| Crystal | Space group | Case | Functional | Nearest-neighbor F-Mg distance (charge state -1) [Å] |
|---|---|---|---|---|
| MgAl2O4 spinel | Fd-3m | interstitial F | DD-RSH-CAM | 1.75 |